DFT results

According to r2SCAN ΔSCF on r2SCAN+rVV10 geometries, an O atom (bonded to 2 O) of intact adsorbed O3 on (111) surface of iridium with 25% of its fcc hollows occupied by oxygen in a 2×2 superstructure (coverage = 0.98/nm2) (remark: not checked against measurements; at best metastable, as a reacted form is lower) has a core-level O 1s binding-energy shift (relative to O bonded to 2 O in gaseous O3, after adding the adsorbate-free surface's work function) of -8.97 eV, an initial-state part of the O 1s shift (relative to O bonded to 2 O in gaseous O3, after adding the adsorbate-free surface's work function) of -3.65 eV and a final-state (screening) part of the O 1s shift (relative to O bonded to 2 O in gaseous O3, after adding the adsorbate-free surface's work function) of -5.32 eV.
According to HSE06 on r2SCAN geometries, an O atom (bonded to 1 In, 1 Ga and 1 Zn; 3.73 Å from the defect) at interstitial H (charge -1; as H on metal; nearest metals Zn at 1.6 Å, Ga at 2.0 Å, Zn at 2.2 Å, Zn at 2.8 Å and Ga at 2.9 Å) in a-InGaZnO₄ cooled at a rate of 3 × 10¹² K/s (remark: such values missed their lab check; a learned potential made the glass; usually not the lowest form at this charge) has a quadrupole coupling C_Q of ¹⁷O of 4.77 MHz.
According to RPBE on rescaled r2SCAN geometries, an isolated 3.05 nm thick (110) slab of NiSi₂ (Fm3̄m) (number of atomic layers: 16, T: 300 K, transport axis: [11̄0]) (remark: not checked against measurements) has a ballistic conductance per width (Fermi level shifted by -0.2 eV) of 17.2 G₀/nm, a ballistic conductance per width (Fermi level shifted by -0.1 eV) of 18.0 G₀/nm, a ballistic conductance per width (Fermi level shifted by +0.1 eV) of 18.7 G₀/nm and a ballistic conductance per width (Fermi level shifted by +0.2 eV) of 21.2 G₀/nm.
According to HSE06, the nickel interstitial in GaN (at the lowest point of the migration energy curve) (remark: a rival form or path lies close; the supercell may bias an open shell's anisotropy; not checked against measurements) has a lowest principal value of the elastic dipole (positive if it expands the crystal) (charge +2, Fermi level at the valence band top) of 6.1 eV, a middle principal value of the elastic dipole (positive if it expands the crystal) (charge +2, Fermi level at the valence band top) of 15.5 eV and a highest principal value of the elastic dipole (positive if it expands the crystal) (charge +2, Fermi level at the valence band top) of 15.5 eV.
At the r2SCAN ΔSCF level, an oxygen–aluminum defect pair (Oᵢ–Al_Si) in Si (charge -1, atom: Si with 3 Si at 2.30 to 2.34 Å, 1 Al at 2.40 Å and 1 O at 2.95 Å, 2.4 Å from the defect) (remark: such values missed their lab check; one k-point can split like atoms by about 0.3 eV; the frozen core may make Si's shifts 10 to 20% too large) shows a core-level Si 2p binding-energy shift (relative to the perfect crystal) of -1.07 eV, an initial-state part of the Si 2p shift (relative to the perfect crystal) of -1.05 eV and a final-state (screening) part of the Si 2p shift (relative to the perfect crystal) of -0.02 eV.
At the rev-vdW-DF2 level, SiICH2CHCH2 adsorbed on Co/Si-terminated CoSi(100) shows a shortest bond from adsorbate C to surface Co of 2.09 Å, a shortest bond from adsorbate Si to surface Co of 2.23 Å, a shortest bond from adsorbate Si to surface Si of 2.63 Å, a shortest bond from adsorbate I to surface Co of 2.64 Å, a shortest bond from adsorbate I to surface Si of 3.11 Å and a longest C-C bond length within the adsorbate of 1.50 Å.
According to RPBE + dilute-defect thermodynamics with r2SCAN vibrations, an aluminum self-interstitial in Al₂Y (Fd3̄m) (in an interstitial hole (non-split), lowest formation energy among the sites found) (remark: not checked against measurements) has a log10 of the equilibrium concentration per lattice site at 400 °C (stoichiometric crystal) of -24.5, a log10 of the equilibrium concentration per lattice site at 400 °C (0.2 at.% excess Al) of -21.8 and a log10 of the equilibrium concentration per lattice site at 400 °C (0.2 at.% excess Y) of -27.3.
According to PBE0-D3(BJ)//ωB97X-D3(BJ), dissociative electron attachment to gas-phase AgBr producing Ag⁻ and Br (remark: not checked against measurements; includes a large, rough spin-orbit shift) has a thermochemical threshold energy at 0 K of 1.64 eV.
According to LAK on r2SCAN geometries, an O atom (of a hydroxyl; neighbours In at 2.20 Å (which has 6 O), In at 2.23 Å (6 O), In at 2.29 Å (6 O); H at 0.995 Å; 1.0 Å from the defect) at interstitial H (charge +1; as a hydroxyl; nearest metals In at 2.6 Å, In at 2.7 Å, In at 2.7 Å, In at 2.8 Å and In at 3.0 Å) in amorphous InZnO_x (In/Zn = 5/1) (remark: such values missed their lab check; a learned potential made the glass) has a quadrupole coupling C_Q of ¹⁷O of -4.55 MHz and a field-gradient asymmetry η of 0.53.
At the RPBE//rev-vdW-DF2 level, the reaction Pt(PF3)4(g) + SiH3N(CH3)2(g) → PtSi(s) + HN(CH3)2(g) + 4 PF3(g) + H2(g) (remark: this method missed its lab check, putting depositions too far uphill) shows an electronic reaction energy of 0.27 eV, a reaction free energy with each gas at 1 bar (200 °C) of -2.76 eV, a reaction free energy with each gas at 1 bar (300 °C) of -3.34 eV and a reaction free energy with each gas at 1 bar (400 °C) of -3.91 eV.
According to r2SCAN+rVV10, gadolinium-doped zinc blende Al₀.₇₅Sc₀.₂₅N, 2.08 at.% on the cation sublattice (fully relaxed, single Al₃₅Sc₁₂GdN₄₈ SQS) has a mean Bader charge of Al of 2.48 e, a mean Bader charge of Sc of 1.86 e, a mean Bader charge of Gd of 1.81 e and a mean Bader charge of N of -2.31 e.
At the HSE06 ΔSCF on r2SCAN+rVV10 geometries level, a surface Si atom (bonded to 3 N, and to F of the adsorbate; 1.5 Å below the adsorbate-free surface's top heavy atom) beside reacted F2 (split into FH2N (with NH2 from the slab, with no bond to the surface) and F (on Si)) on (0001) surface of β-Si₃N₄ with NH₂ and NH coverages of 6.0 and 6.0 nm⁻² (coverage = 0.67/nm2) (remark: its lab check passed, but had no case like this; other products may be lower) shows a core-level Si 2p3/2 binding energy (from the vacuum level of the adsorbate-free surface, calibrated to one measured line) of 105.43 eV and a core-level Si 2p3/2 binding-energy shift (relative to the substrate's own line) of 0.75 eV.
At the HSE06 ΔSCF on r2SCAN+rVV10 geometries level, a Cl atom (in Cl4Mo; bonded to Mo, and to Al of the surface; Cl-Mo 2.63 Å, Cl-surface Al 2.23 Å) of the adsorbed product of the step MoCl5 → MoCl4* + Cl* on bare α-Al2O3(0001) (coverage 0.73 per nm²) (remark: its lab check passed, but had no case like this; the product may have lower forms) shows a core-level Cl 2p3/2 binding energy (from the vacuum level of the adsorbate-free surface, calibrated to one measured line) of 204.36 eV.
According to rev-vdW-DF2, SiHBr on W(110) (remark: this method missed its lab check) has a formation energy (against SiH4(g), HBr(g) and H2(g)) of -2.87 eV.
According to LAK, C₂LaNi (Amm2) (crystal structure from r²SCAN, cell edges a, b, c in order of increasing length) has a ballistic conductance per area (across the (001) plane) of 0.321 ×10¹⁵ S/m², a ballistic conductance per area (across the (100) plane) of 0.539 ×10¹⁵ S/m², a ballistic conductance per area (across the (010) plane) of 0.415 ×10¹⁵ S/m², a ballistic conductance per area (across the (110) plane) of 0.499 ×10¹⁵ S/m², a ballistic conductance per area (across the (101) plane) of 0.501 ×10¹⁵ S/m² and a ballistic conductance per area (across the (011) plane) of 0.376 ×10¹⁵ S/m².
At the r2SCAN-D4//ωB97X-D3(BJ) level, the gas-phase dissociative electron attachment e⁻ + 1-C6H12 → CH3CH2CH2CHCHCH2 + H⁻ (parent molecule: 1-hexene) (remark: not checked against measurements) shows a thermochemical threshold energy at 0 K of 2.58 eV.